Relaxed structures from a DFT study of these cases:
- Rh in place of one Mo atom in the top plane of the stepped Mo(321) surface
- Rh in place of one Mo atom 0.7 Å below the stepped Mo(321) surface
- Rh in place of one Mo atom 2.3 Å below the stepped Mo(321) surface
- Rh in place of one Mo atom 4.0 Å below the stepped Mo(321) surface

They can include metastable forms, forms that only their symmetry keeps from distorting, and reference structures, such as a clean host or a free molecule. Many lattices were held, and may come from another functional. Learned potentials proposed many of the starting structures, and made any amorphous part.

A slab (38 Mo and 1 Rh atoms), relaxed in rev-vdW-DF2 with the first 12 atoms held:
39
Lattice="8.1806 0 0 -3.6358 6.802 0 0 0 23.6" pbc="T T F"
Mo 0.909 1.943 5.5
Mo 3.636 1.943 5.5
Mo 6.363 1.943 5.5
Mo 0 4.373 6.341
Mo 2.727 4.373 6.341
Mo 5.454 4.373 6.341
Mo 0 0 7.183
Mo 2.727 0 7.183
Mo 5.454 0 7.183
Mo -0.909 2.429 8.025
Mo 1.818 2.429 8.025
Mo 4.545 2.429 8.025
Mo -1.85 4.842 8.81
Mo 0.875 4.848 8.808
Mo 3.602 4.841 8.804
Mo 0.883 0.465 9.679
Mo 3.607 0.465 9.683
Mo 6.336 0.467 9.682
Mo -0.011 2.909 10.518
Mo 2.706 2.916 10.531
Mo 5.438 2.902 10.515
Mo -0.9 5.336 11.399
Mo 1.824 5.34 11.385
Mo 4.552 5.348 11.37
Mo 1.829 0.969 12.229
Mo 4.551 0.961 12.218
Mo 7.29 0.959 12.236
Mo 3.629 3.399 13.048
Mo 6.331 3.386 12.993
Mo 0.883 3.396 13.078
Mo -2.742 5.785 13.916
Mo 2.704 5.811 13.932
Mo 0.003 5.867 13.944
Mo -0.042 1.386 14.623
Mo 2.67 1.458 14.632
Mo 5.403 1.476 14.608
Rh -0.929 3.837 15.327
Mo 1.836 3.84 15.397
Mo 4.465 3.853 15.388

A slab (38 Mo and 1 Rh atoms), relaxed in rev-vdW-DF2 with the first 12 atoms held:
39
Lattice="8.1806 0 0 -3.6358 6.802 0 0 0 23.6" pbc="T T F"
Mo 0.909 1.943 5.5
Mo 3.636 1.943 5.5
Mo 6.363 1.943 5.5
Mo 0 4.373 6.341
Mo 2.727 4.373 6.341
Mo 5.454 4.373 6.341
Mo 0 0 7.183
Mo 2.727 0 7.183
Mo 5.454 0 7.183
Mo -0.909 2.429 8.025
Mo 1.818 2.429 8.025
Mo 4.545 2.429 8.025
Mo -1.848 4.846 8.805
Mo 0.875 4.845 8.813
Mo 3.602 4.849 8.808
Mo 0.89 0.467 9.674
Mo 3.607 0.471 9.69
Mo 6.336 0.465 9.665
Mo -0.019 2.9 10.53
Mo 2.716 2.912 10.523
Mo 5.44 2.916 10.521
Mo -0.899 5.341 11.391
Mo 1.829 5.348 11.373
Mo 4.566 5.338 11.386
Mo 7.273 0.94 12.163
Mo 1.818 0.974 12.238
Mo 4.56 0.969 12.24
Mo 0.944 3.428 13.047
Mo 3.65 3.402 13.049
Mo -1.794 3.363 13.063
Mo 2.71 5.836 13.912
Mo -2.731 5.786 13.958
Mo -0.047 5.827 13.952
Rh -0.087 1.435 14.542
Mo 2.688 1.42 14.647
Mo 5.344 1.45 14.656
Mo 1.796 3.833 15.345
Mo 4.529 3.847 15.39
Mo -0.972 3.865 15.388

A slab (38 Mo and 1 Rh atoms), relaxed in rev-vdW-DF2 with the first 12 atoms held:
39
Lattice="8.1806 0 0 -3.6358 6.802 0 0 0 23.6" pbc="T T F"
Mo 0.909 1.943 5.5
Mo 3.636 1.943 5.5
Mo 6.363 1.943 5.5
Mo 0 4.373 6.341
Mo 2.727 4.373 6.341
Mo 5.454 4.373 6.341
Mo 0 0 7.183
Mo 2.727 0 7.183
Mo 5.454 0 7.183
Mo -0.909 2.429 8.025
Mo 1.818 2.429 8.025
Mo 4.545 2.429 8.025
Mo -1.845 4.847 8.815
Mo 0.88 4.844 8.804
Mo 3.609 4.847 8.81
Mo 0.882 0.471 9.676
Mo 3.618 0.48 9.666
Mo 6.347 0.46 9.69
Mo -0.025 2.918 10.545
Mo 2.711 2.908 10.521
Mo 5.434 2.909 10.484
Mo -0.88 5.376 11.348
Mo 1.834 5.34 11.378
Mo 4.585 5.311 11.396
Mo 7.295 0.941 12.216
Mo 1.832 0.961 12.218
Mo 4.582 0.998 12.232
Rh -1.825 3.413 12.984
Mo 3.643 3.385 13.05
Mo 0.909 3.405 13.056
Mo -0.051 5.793 13.908
Mo 2.706 5.82 13.924
Mo -2.755 5.852 13.935
Mo 2.657 1.415 14.624
Mo -0.13 1.533 14.599
Mo 5.347 1.403 14.663
Mo 4.577 3.841 15.32
Mo 1.806 3.844 15.365
Mo -0.902 3.875 15.44

A slab (38 Mo and 1 Rh atoms), relaxed in rev-vdW-DF2 with the first 12 atoms held:
39
Lattice="8.1806 0 0 -3.6358 6.802 0 0 0 23.6" pbc="T T F"
Mo 0.909 1.943 5.5
Mo 3.636 1.943 5.5
Mo 6.363 1.943 5.5
Mo 0 4.373 6.341
Mo 2.727 4.373 6.341
Mo 5.454 4.373 6.341
Mo 0 0 7.183
Mo 2.727 0 7.183
Mo 5.454 0 7.183
Mo -0.909 2.429 8.025
Mo 1.818 2.429 8.025
Mo 4.545 2.429 8.025
Mo 0.87 4.839 8.807
Mo 3.589 4.84 8.794
Mo -1.871 4.85 8.831
Mo 6.357 0.438 9.691
Mo 0.89 0.495 9.659
Mo 3.606 0.465 9.671
Mo -0.022 2.906 10.517
Mo 2.724 2.927 10.528
Mo 5.435 2.882 10.497
Mo -0.878 5.339 11.361
Mo 1.812 5.342 11.369
Rh 4.593 5.342 11.408
Mo 1.792 0.924 12.209
Mo 4.541 0.96 12.216
Mo 7.254 0.986 12.226
Mo 0.89 3.393 13.043
Mo 6.321 3.441 13.02
Mo 3.606 3.368 13.053
Mo -0.042 5.819 13.92
Mo 2.698 5.807 13.872
Mo -2.735 5.843 13.975
Mo -0.096 1.438 14.606
Mo 2.626 1.415 14.633
Mo 5.356 1.425 14.615
Mo -0.997 3.838 15.358
Mo 1.771 3.849 15.35
Mo 4.485 3.85 15.354
